Calculated properties

Compound & Symmetry & System & Method & Remark & Result \\
\hline
Pt & Fm-3m, cubic & Pt-site Ca at the energy barrier top for 1/6[11-2] shear on (111) & PBEsol on r²SCAN geometries & not checked against measurements & ΔE_seg (site adjacent to the fault plane, nearest position, negative = segregation favored) -0.199 eV \\
Si(001) channel with Al-doped HfO2/SiO2 as gate dielectric & - & Si atom (bonded to 4 O at 1.60 to 1.68 Å; 1.4 Å into the amorphous SiO2 from the SiO2/HfO2 interface nearest the channel's lower face) in a stack & PBEsol ΔSCF on HSE06 geometries & atoms' shifts narrowly missed their lab check; one small model of the interface; the frozen core made Si's shifts 12% too large in test molecules; includes this model's interface dipole & Si 2p XPS peak shift towards higher binding energy from the average position inside the elemental silicon 4.13 eV; Si 2p BE shift due to initial-state effects, relative to the average BE inside the Si 2.04 eV; Si 2p final-state shift vs. the mean BE inside the Si layer 2.09 eV \\
B(NMe2)3 adsorbed on α-cristobalite SiO2(101) with 4.9 single silanols per nm² & - & non-dissociative adsorption, θ = 0.61 nm⁻² & r²SCAN+rVV10 & - & energy cost of deforming the surface to its adsorbed geometry 0.24 eV; deformation energy of the adsorbate 0.13 eV; interaction energy of adsorbate and substrate frozen in their adsorbed geometries -1.21 eV; non-local dispersion part of the adsorption energy -0.41 eV \\
unsupported 5-cation-layer (111) slab cleaved from ferroelectric o-Hf0.5Zr0.5O2 (Pca21) & - & polarization along the c axis, alternating Hf/Zr layers, coverage of 2 H2O per 45 Å² on each surface & r²SCAN+rVV10 & not checked against measurements & average metal–oxygen bond distance for O bonded to 3 cations at the negatively poled surface 2.12 Å; average Bader charge of 3-fold cation-coordinated oxygen at the negatively polarized surface -1.32 e; average metal–oxygen bond distance for O bonded to 4 cations at the negatively poled surface 2.18 Å; average Bader charge of 4-fold cation-coordinated oxygen at the negatively polarized surface -1.35 e; mean bond distance of OH with 1 neighboring cation at the surface with negative polarization charge 2.03 Å; avg. Bader partial charge of OH (bound to 1 cation, negative polar surface) -0.65 e \\